Computed values

- ATO-type SiO2 at 340 K and 8 bar, 20% Xe in Kr: VASP (PBE-D3) separation selectivity 16.4